formula & system & functional & remark & result \\
\hline
TiN (100), bare & reaction BuCN → C5H8N* + H* (by C-H scission, with the H going to the surface's N; BuCN = pentanenitrile), in-plane cell area 1.16 nm² & optB88-vdW//r2SCAN+rVV10 & not checked against measurements & energy of the adsorbed products relative to the separated reactants -0.34 eV \\
SiH$_3$OH* dissociation into SiH$_3$* and OH* on Mo(111) & - & optB88-vdW//rev-vdW-DF2 & not checked against measurements & reaction energy with each species adsorbed separately -1.27 eV \\
elementary step MoO$_2$(HBr)(NH$_2$)* → MoO$_2$(NH$_2$)* + HBr* on the Mo/N termination of β-Mo$_2$N(001) & - & RPBE//rev-vdW-DF2 & this method puts whole depositions too far uphill & reaction energy with each species adsorbed separately -0.06 eV \\
CH$_3$NH$_2$(a) → CH$_3$NH(a) + H(a) on the Si-terminated (111) face of NiSi$_2$ & - & optB88-vdW//rev-vdW-DF2 & not checked against measurements & reaction energy with each species adsorbed separately -0.27 eV \\
the reaction Zn(dmap)* → Zn* + dmap* on Cu(111) & dmap: 1-dimethylamino-2-propoxide & r2SCAN+rVV10//rev-vdW-DF2 & this method puts whole depositions too far uphill & reaction energy with each species adsorbed separately 0.27 eV \\
bare Ir(111) & etch step ClF3(g) → Cl (on 3 Ir) + 3 F (each on 1 Ir) (ClF3 breaking its Cl-F bond), 1.02 nm² cell & RPBE//r2SCAN+rVV10 & not checked against measurements & reaction energy with the separated reactants as the zero of energy -5.36 eV \\
Si(100) 2×1 with both atoms of every dimer bearing one Cl & etch step (*Si)2(*SiCl)Si• + Br2(g) → (*Si)2(*SiCl)SiBr + Br(g) (the dangling bond taking Br from Br2), 1.18 nm² slab cell & HSE06-D3(BJ)//r2SCAN+rVV10 & not checked against measurements; without the halogen atom's spin-orbit coupling & reaction energy from the separated reactants to the separated products -1.44 eV; reaction energy from the separated reactants to the adsorbed products, before desorption -1.75 eV \\
surface reaction cyclo[C(CH$_2$CH$_3$)CH$_2$CH$_2$CH$_2$CH$_2$](ads) → cyclo[C(CH$_2$CH$_3$)CH$_2$CH$_2$CH$_2$CH](ads) + H(ads) on CoAl(110) with mixed Al/Co termination & - & optB88-vdW//rev-vdW-DF2 & not checked against measurements & reaction energy with each species adsorbed separately -0.82 eV \\
amorphous MoO$_3$ surface bearing 4.1 OH groups per square nanometer, a model of the native oxide on Mo metal & reaction Hf(OiPr)4 → Hf(OiPr)3* + OiPr* (Hf(OiPr)4 = tetraisopropoxohafnium), in-plane cell area 1.46 nm² & rev-vdW-DF2//r2SCAN+rVV10 & not checked against measurements; one patch of a glass that a learned potential made & energy of the adsorbed products relative to the separated reactants -1.82 eV \\
bare Ru(0001) facet & reaction Br* + H* → HBr (ligand's removal by adsorbed hydrogen; following HBr → Br* + H*), in-plane supercell area 1.01 nm² & r2SCAN+rVV10 & not checked against measurements & ΔE to the non-interacting products (reaction energy) 3.00 eV; energy of reaction to the adsorbed products (desorption not included) 2.41 eV; desorption energy of the volatile product 0.59 eV \\
bare rutile TiO2(110) & etch step *OH + *OH → *O + H2O(g) (H2O forming from OH and a neighbouring OH; once the site has reacted with 2 HBr), 1.15 nm² cell & ωB97M-V//r2SCAN+rVV10 & not checked against measurements; other bonds change too; sensitive to the slab's thickness; the initial surface may have a lower form & ΔE of reaction to fully separated products, at the best site located 1.71 eV \\
surface reaction Al(CH$_3$)$_2$BrCl_ads → Al(CH$_3$)BrCl_ads + CH$_3$_ads at the Al/Sc-terminated (111) surface of Al$_3$Sc & - & RPBE//rev-vdW-DF2 & this method puts whole depositions too far uphill & reaction energy with each species adsorbed separately -0.15 eV \\
Re(0001) with 5.7 Cl per nm² on its terrace & etch step *ReCl3 + *Cl → ReCl4(g) (the Re is an adatom, and takes Cl from the terrace), 1.05 nm² cell & rev-vdW-DF2//r2SCAN+rVV10 & not checked against measurements; the open-shell product is less sure & ΔE$_r$ for forming the separated products 4.42 eV; energy to desorb the gaseous product 4.40 eV; desorption energy of the gaseous product from its lowest adsorbed form found 4.74 eV \\
the reaction CH2C(O)CHCCHC* → CCHCCHCO* + CH2* on Rh(111) & - & optB88-vdW//rev-vdW-DF2 & not checked against measurements & reaction energy with each species adsorbed separately 0.34 eV \\
a-Zr$_2$Al$_2$O$_7$ & reaction Al-O + H2O → Al-OH + H-O of one molecule with one Al-O bond, single site picked for low TS energy, d(Al–O) = 1.81 Å, attacked Al coordination 5 O, leaving O coordination 1 Al + 2 Zr, angles to the bond at that O = 101°, 125° & rev-vdW-DF2 on r2SCAN+rVV10 geometries & the same calculation in r2SCAN+rVV10 missed its lab check on reaction energies; a learned potential made the glass; other bonds change too; the search is unsure in glasses with a metal; the attacked bond doesn't fully break & reaction energy relative to the gas-phase molecule and the pristine glass (negative = exothermic) 0.08 eV \\
methylated a-SiO$_2$ (SiOCH model) with 2.8 Si-CH$_3$ and 1.4 OH per nm² & reaction O-H* + AlCl3 → O-AlCl2* + HCl at a full inhibitor layer of (dimethylamino)trimethylsilane (bound by SiMe3(NMe2) + H* → SiC3H9* + C2H7N; 0.7 per nm²), in-plane cell area 1.45 nm² & optB88-vdW//r2SCAN+rVV10 & not checked against measurements; one patch of a glass that a learned potential made; the slab may have a lower form & reaction energy from the separated reactants to the separated products 0.55 eV \\